Simulation summary

crystal & space group & case & theory & remark & result \\
\hline
monoclinic HfO2 & P21/c & S on O's site next to a vacancy of O, charge -1, spin 1/2, on the O site with 3 Hf at a mean 2.08 Å and the O site with 3 Hf at a mean 2.08 Å, about C1 symmetry, nucleus: Hf with 6 O at 2.03 to 2.30 Å and 1 S at 3.32 Å, 3.87 Å from the atom with the most spin & DD-PBE0 on HSE06 geometries & this charge is never the stable one & Voronoi spin population of the atom -0.024 electrons \\
hafnium(III) nitride (HfN) & Fm3̄m & free-standing (111) slab, 0.65 nm thick,, 5 atomic layers thick, Hf-terminated top and bottom, current in the [12̄1] direction at 300 K & RPBE on rescaled r²SCAN geometries & not checked against measurements; very sensitive to the Fermi level & Sharvin conductance per unit width with E_F shifted by -0.2 eV 10.2 G₀/nm; Sharvin conductance per unit width with E_F shifted by -0.1 eV 8.42 G₀/nm; Sharvin conductance per unit width with E_F shifted by +0.1 eV 4.10 G₀/nm; Sharvin conductance per unit width with E_F shifted by +0.2 eV 4.20 G₀/nm \\
MgZnSe₂ & P4̄m2 & Sb on the Se site, ordered alloy & DFT-HSE06 & - & Sb–Zn nearest-neighbour bond length for charge 0 2.56 angstrom; Sb dopant offset from the lattice site at q = 0 0.11 angstrom \\
amorphous In-Ga-Zn-O (In:Ga:Zn = 2:1:2) & - & O atom (bonded to 2 In and 1 Ga; 1.61 Å from the defect) at interstitial H (charge +1; as a hydroxyl; nearest metals In at 2.6 Å, Zn at 2.7 Å, In at 2.7 Å, Ga at 2.7 Å and In at 3.0 Å) & LAK on r²SCAN geometries & such values missed their lab check; a learned potential made the glass & ¹⁷O quadrupole coupling C_Q (eQV_zz/h) 3.46 MHz \\
Ti2AlC & P63/mmc & K migration by the vacancy mechanism, on Al's site, paired with a vacancy of Al & RPBE on r²SCAN geometries & the same calculation in r2SCAN missed its lab check; a structure wasn't relaxed in its final electronic state & activation energy of diffusion at a fixed vacancy concentration 0.47 eV \\
H diffusion along the Σ5 (310)[001] symmetric tilt grain boundary in fcc Cu & - & - & DFT-PBEsol & the same calculation in r2SCAN missed its lab check & Q along [001] (formation + migration) 0.22 eV; Q along [13̄0] (formation + migration) 0.21 eV; minimum activation energy over directions, referenced to bulk diffusion -0.20 eV; difference between grain-boundary and bulk activation energies plus segregation energy (lowest-barrier direction) -0.41 eV \\
aqueous equilibrium [Ba(C6H5O7)(H2O)5]⁻ + 2 H2O ⇌ [Ba(C6H5O7)(OH)(H2O)6]²⁻ + H⁺ & - & ligand, in any protonation state: citrate & ωB97M-V/SMD//B3LYP-D4 with no outer waters and a literature proton hydration energy & this method missed its lab check; the method's mean absolute error on like measurements is 4.1 log units & acid ionization constant (pK_a) at 25 °C 20.3; standard free energy of reaction (ΔG°_r, 25 °C) 116.0 kJ/mol \\
a-GaZnO (Ga:Zn = 5:1) & - & Ga atom (bonded to 4 O at 1.82 to 1.89 Å), pristine, quenched model 8 & DFT-r2SCAN & such values missed their lab check; a learned potential made the glass & ⁷¹Ga quadrupolar coupling constant C_Q 13.9 MHz; asymmetry parameter η of the electric field gradient tensor 0.23 \\
cassiterite (tin(IV) oxide) & - & Re on the Sn site, charge +2, spin 1/2, about D2h symmetry & PBEsol on HSE06 geometries & - & spin population summed over all O atoms 0.25 electrons; spin population summed over all Re atoms 0.66 electrons; spin population summed over all Sn atoms 0.09 electrons \\
hydroxylated (1̄11) surface of monoclinic ZrO₂ with 4.5 bridging OH groups per nm² & - & surface Zr atom (bonded to 7 O, and to O of the adsorbate; 1.2 Å below the adsorbate-free surface's top heavy atom) beside intact adsorbed dicobalt hexacarbonyl tert-butylacetylene, surface coverage 0.75 nm⁻² & r²SCAN on r²SCAN+rVV10 geometries & at best metastable, as a reacted form is lower & Bader atomic charge q(Zr) in the electronic ground state 2.69 e \\
p(2×2)-O/Ir(111) (0.25 ML, fcc hollow) & - & surface Ir atom (bonded to O and 9 Ir, and to Ti of the adsorbate; 1.2 Å below the adsorbate-free surface's top heavy atom; one of 2 alike) beside reacted TiI4 (split into I3Ti (on Ir and O) and I (on Ir)), surface coverage 0.98 nm⁻² & r²SCAN+rVV10 & other products may be lower & d_Ir-O 2.07 angstrom; lower end of the Ir–Ir bond-length range 2.68 angstrom; Ir-Ir bond length (max) 2.80 angstrom; Ir–Ti(ads) bond length 2.64 angstrom \\
a-InGaO (In:Ga = 1:2) & - & O atom (bonded to 3 Ga at 1.88 to 1.91 Å), pristine, quenched model 4 & HSE06 on r²SCAN geometries & such values missed their lab check; a learned potential made the glass & ¹⁷O quadrupole coupling C_Q (eQV_zz/h) 6.36 MHz \\